Simulation summary

formula, space group, functional, result
VGaI₂Br, "Pnma, no. 62", HSE06, calculated smallest valence-to-conduction band separation at the same k-point 2.98 eV
ScLa₃O₆, "R3̄, no. 148", HSE06, calculated smallest valence-to-conduction band separation at the same k-point 5.64 eV
Hf₂Au₃NaO₆, "C2/m, no. 12", HSE06, calculated smallest valence-to-conduction band separation at the same k-point 2.99 eV; calculated SOC-corrected band gap 2.79 eV
SbSi₂As₉Te₃Se₃, "R3, no. 146", r2SCAN, calculated smallest valence-to-conduction band separation at the same k-point 1.22 eV